DFT results

1. BiPd (space group P63/mmc), (11-20) surface, 10.7 Å film: PBEsol (remark: doubtful) electronic DOS in a window of about ±0.2 eV centered on the Fermi energy 0.544 states/eV per atom
2. trigonal ordered CdSe0.5Te0.5 (space group P3m1, #156), (11-20) surface plane, 9.1 Å film: r2SCAN E_vac − E_VBM 5.87 eV